Relaxed structures from a DFT study of Sb on P's site at the P core of the 30° Shockley partial in InP (F-43m)

They can include metastable forms and reference structures, such as a clean host or a free molecule. Learned potentials proposed many of the starting structures, and made any amorphous part.

The defect in the dipole's cell (In288P287Sb), relaxed in r2SCAN:
576
Lattice="22.3452 -20.4671 0.9988 21.172 20.4671 -0.9253 0 0 16.707" pbc="T T T"
P 13.007 9.792 -0.403
In 27.551 7.214 -0.256
P 27.514 9.77 -0.258
In 15.436 10.633 -0.273
In 29.908 10.636 -0.342
P 17.902 6.389 -0.227
P 25.144 6.372 -0.196
In 20.319 7.228 -0.192
P 20.285 9.782 -0.207
In 22.699 10.624 -0.203
P 15.467 13.194 -0.248
P 22.694 13.179 -0.163
In 17.891 14.043 -0.171
In 25.099 14.022 -0.199
In 25.221 3.817 -0.135
P 17.964 16.6 -0.077
P 25.117 16.575 -0.117
In 20.386 17.469 -0.055
In 15.862 0.44 0.034
In 22.94 0.415 0.025
P 13.523 -0.481 0.141
In 27.997 -2.978 0.236
In 13.548 -3.038 0.29
P 30.529 -7.223 0.393
P 32.975 -3.737 0.368
In 11.18 -6.588 0.475
In 32.949 -6.316 0.484
P 11.233 -4.075 0.474
P 8.737 -7.29 0.618
In 6.336 -3.05 0.716
In 35.416 -2.925 0.849
P 6.368 -0.494 0.814
In 4.054 0.465 0.987
P 42.962 -0.44 1.101
In 40.567 0.425 1.168
P 4.365 3.005 1.225
In 6.781 3.885 1.176
P 35.619 -0.394 1.281
P 6.909 6.429 1.397
In 35.924 3.885 1.519
P 9.997 -0.682 1.605
P 35.969 6.436 1.558
In 9.363 7.208 1.618
P 11.951 2.933 1.711
P 33.52 3.126 1.69
In 31.147 7.283 1.702
P 31.131 9.829 1.73
In 11.796 10.681 1.664
In 14.352 3.831 1.834
P 14.258 6.39 1.768
P 28.763 6.384 1.827
P 16.66 9.792 1.825
In 26.314 10.622 1.838
In 28.827 3.824 1.889
P 21.528 6.377 1.905
In 16.681 7.235 1.852
In 23.94 7.221 1.893
P 23.905 9.777 1.883
In 19.079 10.636 1.881
P 19.093 13.194 1.921
P 26.305 13.177 1.874
In 21.507 14.045 1.936
P 31.263 -0.453 1.979
P 19.192 2.977 1.956
P 26.428 2.969 1.958
In 21.603 3.823 1.97
P 21.565 16.603 2.029
In 23.977 17.467 2
P 24.175 -0.44 2.11
In 12.241 0.416 2.141
In 19.348 0.427 2.135
In 26.576 0.415 2.072
P 16.947 -0.426 2.186
P 19.526 -17.482 2.3
In 21.931 -16.618 2.253
P 22.005 -14.06 2.337
In 24.419 -13.209 2.341
In 21.994 -6.391 2.34
P 21.928 -3.836 2.263
In 17.101 -2.98 2.299
In 24.341 -2.99 2.271
In 33.507 0.66 2.333
In 17.199 -13.193 2.398
P 17.201 -10.638 2.426
P 24.445 -10.65 2.373
In 19.609 -9.793 2.377
In 26.863 -9.799 2.42
P 19.583 -7.237 2.358
P 26.855 -7.241 2.387
In 14.751 -6.405 2.446
P 14.707 -3.848 2.406
P 29.232 -3.836 2.358
In 31.652 -2.949 2.394
In 29.278 -6.392 2.462
In 9.974 -3.139 2.461
P 31.729 -10.682 2.564
In 12.376 -9.825 2.566
P 12.357 -7.274 2.606
P 34.163 -7.212 2.6
In 7.533 -6.439 2.714
In 36.599 -6.394 2.828
P 7.556 -3.887 2.773
In 7.8 0.248 2.763
P 36.658 -3.836 2.92
In 39.105 -3.007 3.018
P 2.977 -0.438 3.101
P 39.37 -0.458 3.238
In 0.586 0.436 3.161
In 36.979 0.374 3.35
Sb 8.176 2.929 3.402
P 37.096 2.958 3.571
P 10.626 6.362 3.738
In 34.774 7.266 3.664
In 10.808 3.798 3.801
In 32.379 3.985 3.806
P 32.345 6.513 3.795
In 13.035 7.256 3.838
P 13.022 9.82 3.774
In 29.926 10.653 3.829
In 27.558 7.234 3.917
P 27.525 9.79 3.918
In 15.447 10.655 3.904
P 15.461 13.214 3.93
P 15.542 2.977 3.979
P 30.035 2.966 3.964
In 17.967 3.821 4.031
In 25.221 3.822 4.038
P 17.894 6.378 3.954
P 25.153 6.378 3.979
In 20.313 7.223 3.988
P 20.287 9.78 3.971
In 22.701 10.629 3.975
P 22.71 13.187 4.013
In 17.886 14.049 4.011
In 25.119 14.037 3.977
In 30.122 0.387 4.107
P 22.819 2.971 4.066
P 17.945 16.605 4.113
P 25.174 16.596 4.062
In 20.365 17.467 4.126
P 27.731 -0.451 4.198
P 20.582 -0.437 4.208
In 15.663 0.43 4.237
In 22.976 0.42 4.19
P 23.129 -17.473 4.338
In 25.55 -16.609 4.349
In 20.72 -2.988 4.346
In 18.313 -16.628 4.396
P 25.626 -14.053 4.436
In 20.795 -13.208 4.431
P 23.207 -7.242 4.436
In 18.377 -6.394 4.449
P 18.318 -3.84 4.379
P 25.563 -3.843 4.379
In 27.983 -2.992 4.42
P 13.222 -0.434 4.365
P 18.388 -14.065 4.473
In 28.049 -13.206 4.499
P 20.812 -10.648 4.463
P 28.091 -10.642 4.518
In 16.001 -9.8 4.526
In 23.226 -9.799 4.458
P 15.975 -7.248 4.517
In 25.626 -6.397 4.463
P 32.99 -3.727 4.543
In 13.475 -2.987 4.473
P 13.603 -10.658 4.621
In 30.519 -9.792 4.632
P 30.533 -7.219 4.569
In 11.116 -6.368 4.669
In 32.953 -6.309 4.66
P 11.06 -3.776 4.682
P 8.733 -7.261 4.793
In 6.415 -3.037 4.921
In 35.457 -2.968 5.021
P 6.714 -0.488 5.005
In 4.29 0.423 5.145
In 33.594 0.652 5.131
P 42.882 -0.441 5.291
In 40.492 0.429 5.371
P 4.398 2.983 5.448
P 35.841 -0.471 5.483
In 6.795 3.888 5.622
P 6.921 6.434 5.614
In 35.951 3.893 5.677
P 35.978 6.442 5.74
In 9.373 7.216 5.798
In 11.797 10.684 5.843
P 33.564 3.103 5.862
In 31.14 7.295 5.9
P 31.129 9.838 5.911
P 11.915 2.905 5.988
In 28.815 3.83 6.03
P 14.247 6.376 5.951
P 28.758 6.389 6
In 16.672 7.228 6.031
P 16.656 9.787 6
In 26.312 10.616 6.016
P 19.199 2.977 6.132
P 26.419 2.97 6.131
In 14.331 3.814 6.064
In 21.609 3.823 6.146
P 21.531 6.377 6.08
In 23.942 7.22 6.067
P 23.904 9.775 6.06
In 19.077 10.631 6.057
P 19.096 13.189 6.093
P 26.3 13.17 6.058
In 21.51 14.044 6.108
P 31.47 -0.381 6.181
P 21.57 16.602 6.195
In 23.978 17.475 6.161
P 16.97 -0.435 6.281
P 24.148 -0.444 6.302
In 19.365 0.427 6.269
In 26.538 0.416 6.272
In 21.916 -16.615 6.43
P 21.924 -3.838 6.449
P 19.508 -17.48 6.475
P 21.999 -14.057 6.514
In 24.413 -13.198 6.524
P 24.446 -10.64 6.549
P 19.581 -7.236 6.542
In 21.992 -6.393 6.521
P 14.71 -3.856 6.532
P 29.259 -3.813 6.531
In 17.102 -2.988 6.454
In 24.337 -2.993 6.453
In 17.206 -13.19 6.574
P 17.203 -10.635 6.61
In 19.611 -9.792 6.557
In 26.867 -9.791 6.597
P 26.865 -7.231 6.562
In 14.758 -6.412 6.603
In 29.29 -6.375 6.637
In 31.682 -2.905 6.57
In 12.12 0.401 6.565
P 31.731 -10.676 6.74
In 12.376 -9.829 6.701
P 12.362 -7.28 6.696
P 34.161 -7.21 6.779
In 7.531 -6.465 6.907
In 9.926 -3.102 6.907
In 36.596 -6.397 7.02
P 7.533 -3.921 7.004
P 36.646 -3.841 7.128
In 39.085 -2.991 7.208
P 2.997 -0.43 7.194
In 7.68 0.444 7.216
In 0.602 0.436 7.282
P 39.311 -0.44 7.462
In 36.919 0.453 7.605
P 8.089 2.96 7.636
P 9.937 -0.624 7.731
P 37.096 3.007 7.761
In 34.762 7.278 7.839
P 10.579 6.332 7.918
In 10.562 3.756 7.963
In 32.365 3.901 7.952
P 32.354 6.455 7.959
In 13.004 7.223 8.015
P 13.007 9.795 7.951
In 29.911 10.635 8.013
P 29.999 3 8.128
P 17.903 6.392 8.131
In 27.551 7.215 8.098
P 20.288 9.785 8.149
P 27.515 9.772 8.097
In 15.437 10.635 8.081
P 15.466 13.195 8.107
In 30.177 0.453 8.21
P 15.585 2.978 8.168
P 22.815 2.968 8.247
In 17.992 3.841 8.21
In 25.222 3.818 8.219
P 25.145 6.372 8.159
In 20.321 7.231 8.164
In 22.701 10.629 8.152
P 22.7 13.185 8.192
In 17.89 14.044 8.183
In 25.106 14.033 8.155
P 25.129 16.588 8.24
P 27.784 -0.434 8.343
P 17.962 16.6 8.278
In 20.384 17.469 8.3
P 20.536 -0.432 8.394
In 15.867 0.441 8.391
In 22.941 0.415 8.377
P 23.109 -17.475 8.514
In 25.521 -16.61 8.525
In 20.702 -2.984 8.523
P 13.53 -0.481 8.498
In 18.325 -16.618 8.582
P 25.626 -14.051 8.608
In 20.798 -13.205 8.611
P 20.818 -10.646 8.64
In 23.231 -9.795 8.637
P 23.215 -7.238 8.612
In 18.363 -6.389 8.627
In 25.632 -6.39 8.638
P 18.295 -3.832 8.558
P 25.576 -3.835 8.553
In 13.552 -3.037 8.646
In 27.997 -2.978 8.589
P 18.392 -14.058 8.653
In 28.046 -13.185 8.693
P 28.085 -10.628 8.703
In 15.985 -9.795 8.703
P 15.956 -7.238 8.697
P 30.529 -7.221 8.748
P 32.975 -3.737 8.723
P 13.576 -10.632 8.797
In 30.518 -9.793 8.809
In 11.178 -6.57 8.834
In 32.949 -6.315 8.839
P 11.228 -4.052 8.838
P 8.741 -7.291 8.975
In 6.345 -3.01 9.089
In 35.416 -2.925 9.204
P 6.392 -0.445 9.215
In 4.059 0.47 9.348
P 42.958 -0.441 9.457
In 40.564 0.425 9.524
P 35.618 -0.394 9.633
P 4.4 3.006 9.607
In 6.853 3.837 9.694
P 6.918 6.396 9.783
In 35.922 3.884 9.871
P 35.969 6.435 9.91
P 9.977 -0.637 9.975
P 33.518 3.125 10.042
In 9.356 7.211 9.98
In 11.795 10.676 10.021
P 11.897 2.924 10.086
P 14.248 6.386 10.122
In 31.149 7.28 10.055
P 31.134 9.826 10.083
In 14.308 3.829 10.208
In 28.829 3.823 10.241
P 28.764 6.383 10.18
In 16.673 7.231 10.208
In 23.941 7.223 10.248
P 16.655 9.788 10.179
P 23.906 9.779 10.237
In 19.076 10.634 10.235
In 26.314 10.624 10.192
P 26.307 13.18 10.229
P 31.262 -0.453 10.332
P 19.196 2.976 10.317
P 26.43 2.969 10.311
In 21.607 3.823 10.327
P 21.529 6.378 10.26
P 19.092 13.191 10.274
In 21.506 14.044 10.29
In 26.577 0.415 10.425
P 21.565 16.601 10.383
In 23.975 17.467 10.354
P 16.951 -0.428 10.541
P 24.175 -0.44 10.463
In 12.245 0.411 10.496
In 19.351 0.426 10.489
In 21.917 -16.616 10.615
P 21.928 -3.836 10.616
In 24.341 -2.989 10.623
P 19.516 -17.483 10.657
P 22 -14.058 10.693
In 24.414 -13.204 10.701
P 24.441 -10.645 10.729
In 19.608 -9.793 10.728
P 19.583 -7.237 10.71
P 26.852 -7.234 10.743
In 21.994 -6.39 10.692
P 29.232 -3.835 10.711
In 17.105 -2.982 10.652
In 31.652 -2.949 10.748
In 33.507 0.659 10.686
In 17.198 -13.193 10.75
P 17.201 -10.639 10.778
In 26.858 -9.789 10.78
In 14.755 -6.407 10.799
In 29.277 -6.391 10.816
P 14.711 -3.85 10.76
In 9.963 -3.105 10.82
P 31.726 -10.681 10.92
In 12.377 -9.824 10.917
P 12.36 -7.274 10.956
P 34.162 -7.216 10.955
In 7.534 -6.439 11.068
P 7.561 -3.887 11.125
In 7.823 0.428 11.145
In 36.597 -6.397 11.183
P 36.656 -3.839 11.274
In 39.102 -3.009 11.372
P 2.973 -0.44 11.454
In 0.583 0.436 11.516
P 39.366 -0.46 11.592
In 36.976 0.373 11.704
P 8.142 2.924 11.738
P 37.089 2.958 11.926
In 34.775 7.264 12.016
In 10.597 3.726 12.114
P 10.585 6.31 12.088
P 32.346 6.512 12.149
P 13.006 9.788 12.128
In 32.38 3.983 12.16
In 13.002 7.215 12.192
In 29.928 10.649 12.181
P 15.531 2.97 12.33
P 30.036 2.967 12.317
P 17.891 6.375 12.307
P 25.155 6.378 12.332
In 20.311 7.223 12.342
In 27.559 7.233 12.27
P 20.287 9.78 12.324
P 27.526 9.789 12.271
In 15.431 10.638 12.258
In 22.702 10.632 12.328
P 15.454 13.201 12.284
In 25.124 14.048 12.331
P 22.824 2.97 12.419
In 17.958 3.818 12.384
In 25.225 3.822 12.392
P 22.715 13.191 12.367
In 17.879 14.042 12.365
P 25.189 16.61 12.413
In 22.978 0.419 12.543
In 30.123 0.388 12.46
P 17.941 16.599 12.467
In 20.361 17.463 12.479
P 20.585 -0.439 12.562
P 27.732 -0.45 12.552
In 15.663 0.424 12.59
P 23.122 -17.473 12.693
In 25.541 -16.61 12.699
P 18.32 -3.842 12.733
P 25.561 -3.837 12.732
In 20.721 -2.99 12.7
P 13.224 -0.438 12.719
In 18.304 -16.627 12.751
P 18.384 -14.064 12.827
P 25.624 -14.052 12.79
In 20.79 -13.205 12.784
P 20.808 -10.645 12.817
In 23.221 -9.795 12.812
P 23.205 -7.238 12.79
In 18.379 -6.396 12.802
In 25.622 -6.39 12.817
In 13.478 -2.99 12.826
In 27.983 -2.991 12.774
In 28.048 -13.199 12.859
P 28.087 -10.637 12.873
In 16.002 -9.801 12.879
P 15.977 -7.249 12.871
P 30.532 -7.219 12.923
P 32.989 -3.728 12.897
P 13.604 -10.661 12.971
In 30.517 -9.791 12.987
In 11.117 -6.369 13.017
In 32.953 -6.31 13.014
P 11.062 -3.778 13.027
P 8.736 -7.266 13.143
In 6.433 -3.003 13.254
P 6.737 -0.444 13.338
In 35.456 -2.969 13.375
In 4.292 0.427 13.488
In 33.594 0.652 13.484
P 42.876 -0.445 13.642
In 40.487 0.428 13.724
P 35.84 -0.472 13.839
P 4.439 2.983 13.766
In 6.878 3.82 13.797
P 6.928 6.385 13.938
In 35.949 3.894 14.033
P 35.977 6.442 14.094
In 9.36 7.209 14.143
P 33.563 3.102 14.218
In 11.795 10.676 14.195
P 11.844 2.885 14.294
P 14.232 6.36 14.303
In 31.141 7.294 14.254
P 31.129 9.836 14.265
In 14.277 3.795 14.392
In 28.817 3.829 14.384
P 21.53 6.375 14.433
P 28.758 6.389 14.353
In 16.66 7.217 14.382
In 23.942 7.219 14.42
P 16.649 9.778 14.352
P 23.903 9.774 14.412
In 19.072 10.626 14.41
In 26.311 10.615 14.368
P 19.093 13.185 14.445
P 26.298 13.168 14.41
P 31.47 -0.38 14.535
P 19.203 2.974 14.478
P 26.421 2.97 14.486
In 21.612 3.821 14.497
In 21.507 14.042 14.459
P 21.57 16.601 14.546
In 23.979 17.475 14.508
P 16.97 -0.439 14.635
In 19.365 0.424 14.622
In 26.539 0.416 14.626
P 24.148 -0.443 14.657
P 19.5 -17.48 14.827
In 21.905 -16.612 14.778
P 21.924 -3.838 14.804
In 17.103 -2.991 14.807
In 24.336 -2.992 14.808
P 21.994 -14.055 14.866
In 17.205 -13.189 14.929
In 24.407 -13.193 14.872
P 24.442 -10.635 14.901
In 19.609 -9.791 14.912
In 26.86 -9.779 14.945
P 19.58 -7.236 14.897
P 26.862 -7.222 14.914
In 21.992 -6.392 14.876
P 14.711 -3.859 14.885
P 29.259 -3.812 14.884
In 31.681 -2.904 14.923
In 12.107 0.395 14.914
P 17.202 -10.635 14.966
P 12.363 -7.287 15.042
In 14.758 -6.415 14.957
In 29.29 -6.373 14.991
P 31.728 -10.683 15.092
In 12.377 -9.834 15.051
P 34.16 -7.217 15.131
In 7.529 -6.469 15.251
P 7.532 -3.926 15.335
In 9.929 -3.122 15.253
In 36.594 -6.401 15.372
P 36.645 -3.844 15.482
P 2.996 -0.429 15.537
In 39.084 -2.993 15.561
In 0.601 0.435 15.628
In 7.69 0.441 15.568
P 39.31 -0.442 15.816
P 8.094 2.964 15.891
In 36.918 0.453 15.96
P 9.937 -0.653 16.074
P 37.097 3.008 16.116
In 34.761 7.278 16.194
In 10.563 3.752 16.311
In 32.365 3.901 16.308
P 10.579 6.327 16.263
P 32.353 6.455 16.315
In 13.003 7.22 16.37
P 15.584 2.974 16.485
P 29.999 3 16.483
In 17.99 3.838 16.548
In 30.177 0.453 16.565
P 22.815 2.968 16.599
P 20.535 -0.432 16.748
P 27.784 -0.434 16.698
P 23.115 -17.475 16.848
In 25.528 -16.609 16.836
In 18.326 -16.618 16.938
P 25.626 -14.051 16.949
P 18.294 -3.832 16.913
P 25.576 -3.834 16.908
In 20.701 -2.984 16.878
P 18.391 -14.058 17.008
In 20.797 -13.204 16.965
In 28.047 -13.185 17.005
P 20.818 -10.646 16.995
P 28.085 -10.628 17.037
In 23.23 -9.795 16.991
P 23.214 -7.238 16.967
In 18.362 -6.389 16.982
In 25.632 -6.39 16.993
In 15.984 -9.795 17.058
P 15.955 -7.238 17.053
P 13.575 -10.632 17.152
In 30.518 -9.795 17.161
